{"compound": "HF2⁻-induced splitting of the Ta–N bond in the oxidized tantalum nitride surface model TaO(OH)2-NHTaO(OH)2 under aqueous conditions", "system": "explicit solvation by 3 further H2O, 1 mol dm⁻³ etchant, mechanism in which the metal first coordinates the new ligand", "method": "r2SCAN-D4/SMD//B3LYP-D4", "remark": "this method missed its lab check; includes the metal's uptake of water; the metal may hold too few waters; forms with a further bridge, which can be much lower, were left out", "Gibbs energy ΔG of the post-reactive complex relative to the reactants at infinite separation (25 °C) [kJ/mol]": -242.4}
{"compound": "In–N bond cleavage in In(OH)2(H2O)-NHIn(OH)2(H2O) (a cluster model of InN) by HF2⁻ in aqueous solution", "system": "explicit solvation by 3 further H2O, 1 mol dm⁻³ etchant, mechanism in which the metal first coordinates the new ligand", "method": "LC-ωPBE-D3(BJ)/SMD//B3LYP-D4", "remark": "this method missed its lab check; includes the metal's uptake of water; the metal may hold too few waters; forms with a further bridge, which can be much lower, were left out", "Gibbs energy ΔG of the post-reactive complex relative to the reactants at infinite separation (25 °C) [kJ/mol]": -62.0}
{"compound": "Y–O bond cleavage in Y(OH)F(H2O)-OY(OH)2(H2O) (a cluster model of Y2O3) by HF2⁻ in aqueous solution", "system": "explicit solvation by 3 further H2O, 1 mol dm⁻³ etchant, mechanism in which the metal first coordinates the new ligand", "method": "ωB97M-V/C-PCM//B3LYP-D4", "remark": "this method missed its lab check; includes the metal's uptake of water; the metal may hold too few waters; forms with a further bridge, which can be much lower, were left out", "Gibbs energy ΔG of the post-reactive complex relative to the reactants at infinite separation (25 °C) [kJ/mol]": -192.0}
{"compound": "the aqueous cleavage of the Si-H bond of SiH2(NH2)-H (a cluster model of hydrogen-rich nitride or polysilazane) by HF", "system": "3 further explicit waters, etchant at 1 mol/L, associative path", "method": "PBE0-D3(BJ)/SMD//B3LYP-D4", "remark": "this method missed its lab check", "Gibbs energy ΔG of the post-reactive complex relative to the reactants at infinite separation (25 °C) [kJ/mol]": -114.1}
{"compound": "Si-O bond breaking by H3PO4(aq) plus H3O⁺(aq) in SiO2 modeled as a Si(OSiH3)2F-OSiH3 cluster", "system": "3 additional explicit water molecules, 1 M preassociated etchant, associative pathway", "method": "LC-ωPBE-D3(BJ)/SMD//B3LYP-D4", "remark": "this method missed its lab check", "Gibbs energy ΔG of the post-reactive complex relative to the reactants at infinite separation (25 °C) [kJ/mol]": 39.5}
{"compound": "Sn–O bond cleavage in Sn(OH)3-OSn(OH)3 (a cluster model of SnO2) by HF2⁻ in aqueous solution", "system": "explicit solvation by 3 further H2O, 1 mol dm⁻³ etchant, mechanism in which the metal first coordinates the new ligand", "method": "ωB97M-V/C-PCM//B3LYP-D4", "remark": "this method missed its lab check; includes the metal's uptake of water; the metal may hold too few waters; forms with a further bridge, which can be much lower, were left out", "Gibbs energy ΔG of the post-reactive complex relative to the reactants at infinite separation (25 °C) [kJ/mol]": -150.2}
{"compound": "the aqueous cleavage of the W-O bond of WO2(OH)-OWO2OH (a cluster model of WO3) by HF2⁻", "system": "6 further explicit waters, etchant at 1 mol/L, a path on which the metal first binds the new group", "method": "r2SCAN-D4/SMD//B3LYP-D4", "remark": "this method missed its lab check; includes the metal's uptake of water; the metal may hold too few waters; forms with a further bridge, which can be much lower, were left out", "Gibbs energy ΔG of the post-reactive complex relative to the reactants at infinite separation (25 °C) [kJ/mol]": -82.2}
{"compound": "rupture of the Si-O bond of SiF2-O in cyclic SiF2O(SiH2O)4 by HF in water, SiF2O(SiH2O)4 serving as a cluster model of SiO2", "system": "plus 3 explicit H2O, etchant conc. 1 M, proceeding associatively", "method": "PBE0-D3(BJ)/SMD//B3LYP-D4", "remark": "this method missed its lab check", "Gibbs energy ΔG of the post-reactive complex relative to the reactants at infinite separation (25 °C) [kJ/mol]": 30.8}
{"compound": "Si-N bond breaking by H2O (aqueous, Si3N4 cluster model Si(OH)3-NHSi(NH2)3)", "system": "in neat water with 3 additional explicit waters, associative route", "method": "ωB97M-V/SMD//B3LYP-D4", "remark": "this method missed its lab check", "Gibbs energy ΔG of the post-reactive complex relative to the reactants at infinite separation (25 °C) [kJ/mol]": -20.1}
{"compound": "attack of aqueous F⁻, accompanied by NH4⁺, on SiO2 (modeled by the Si(OSiH3)(OH)2-OH cluster) with rupture of the Si–O bond", "system": "3 additional explicit water molecules, 1 M preassociated etchant, associative pathway", "method": "ωB97M-V/C-PCM//B3LYP-D4", "remark": "this method missed its lab check", "Gibbs energy ΔG of the post-reactive complex relative to the reactants at infinite separation (25 °C) [kJ/mol]": 18.1}
{"compound": "the aqueous cleavage of the Si-Ge bond of SiH2(GeH3)-GeH3 (a cluster model of SiGe) by F⁻", "system": "6 further explicit waters, etchant at 1 mol/L, associative path", "method": "ωB97M-V/SMD//B3LYP-D4", "remark": "this method missed its lab check", "Gibbs energy ΔG of the post-reactive complex relative to the reactants at infinite separation (25 °C) [kJ/mol]": -25.0}
{"compound": "breaking of the Si–O bond in the SiO2 model compound Si(OSiH3)(OH)2-OSiH3 by HF combined with H3PO4 under aqueous conditions", "system": "3 additional explicit water molecules, 1 M preassociated etchant, associative pathway", "method": "r2SCAN-D4/SMD//B3LYP-D4", "remark": "this method missed its lab check", "Gibbs energy ΔG of the post-reactive complex relative to the reactants at infinite separation (25 °C) [kJ/mol]": 7.9}
{"compound": "Si-O cleavage by aqueous acetic acid in a SiF3-OSi(OH)3 cluster representing SiO2", "system": "plus 3 explicit H2O, etchant conc. 1 M, proceeding associatively", "method": "ωB97M-V/C-PCM//B3LYP-D4", "remark": "this method missed its lab check", "Gibbs energy ΔG of the post-reactive complex relative to the reactants at infinite separation (25 °C) [kJ/mol]": 39.8}
{"compound": "reaction SiHF2-SiH3 + NH2O⁻ (Si-Si cleavage, aqueous, Si cluster model)", "system": "plus 3 explicit H2O, etchant conc. 1 M, proceeding associatively", "method": "PBE0-D3(BJ)/SMD//B3LYP-D4", "remark": "this method missed its lab check", "Gibbs energy ΔG of the post-reactive complex relative to the reactants at infinite separation (25 °C) [kJ/mol]": -144.0}
{"compound": "borosilicate glass B-O scission by HF (aqueous, cluster model BF2-OSi(OH)3)", "system": "plus 3 explicit H2O, etchant conc. 1 M, proceeding associatively", "method": "PBE0-D3(BJ)/SMD//B3LYP-D4", "remark": "this method missed its lab check", "Gibbs energy ΔG of the post-reactive complex relative to the reactants at infinite separation (25 °C) [kJ/mol]": -42.8}
{"compound": "the aqueous cleavage of the Ga-O bond of Ga(OH)F(H2O)-OGa(OH)2(H2O) (a cluster model of Ga2O3) by HF2⁻", "system": "3 further explicit waters, etchant at 1 mol/L, a path on which the metal first binds the new group", "method": "PBE0-D3(BJ)/SMD//B3LYP-D4", "remark": "this method missed its lab check; includes the metal's uptake of water; the metal may hold too few waters; forms with a further bridge, which can be much lower, were left out", "Gibbs energy ΔG of the post-reactive complex relative to the reactants at infinite separation (25 °C) [kJ/mol]": -30.7}
{"compound": "Si–Si bond breaking by F⁻ attack on Si(SiH3)(OH)2-SiH3 in water (cluster model for Si)", "system": "plus 6 explicit H2O, etchant conc. 1 M, proceeding associatively", "method": "ωB97M-V/C-PCM//B3LYP-D4", "remark": "this method missed its lab check", "Gibbs energy ΔG of the post-reactive complex relative to the reactants at infinite separation (25 °C) [kJ/mol]": -100.7}
{"compound": "aqueous oxidation of the Si-As bond of SiH2(OH)-AsH2 (a cluster model of arsenic-doped silicon) by H2O2 with F⁻", "system": "stepwise oxidation by 1 molar preassociated etchant with 3 added explicit waters", "method": "r2SCAN-D4/SMD//B3LYP-D4", "remark": "this method missed its lab check", "Gibbs energy ΔG of the post-reactive complex relative to the reactants at infinite separation (25 °C) [kJ/mol]": -365.7}